Computed values

## chd adsorbed on Mo(110) precovered with 1.7 PhEt per nm², 1.75 nm² cell, PhEt: ethylbenzene, chd: 1,3-cyclohexadiene
rev-vdW-DF2 results
remark: the search may have missed a lower arrangement of the layer
minimum bond length from adsorbed-species carbon to surface molybdenum: 2.13 Å
minimum bond length from adsorbed-species hydrogen to surface molybdenum: 1.97 Å
longest C-C bond length in the adsorbate: 1.53 Å
d(C–H) in the adsorbate: 1.17 Å